DFT results

When the band of the scissor of OH2 bonded to La (one mode per cell) at the reacting site before the step La-O-H* + HfCl4 → La-O-HfCl3* + HCl (earlier: LaCp3 binds at O-H and loses Cp as CpH, then H2O replaces the grafted group's Cp with OH, releasing CpH (twice)) on α-cristobalite SiO2(101) with 4.9 single silanols per nm² (1.6 nm² cell) is calculated with PBEsol (remark: not checked against measurements; other bonds also changed, which the equation doesn't show; rough, from few k-points), the infrared intensity (per cell, summed over both in-plane directions) is 65 km/mol.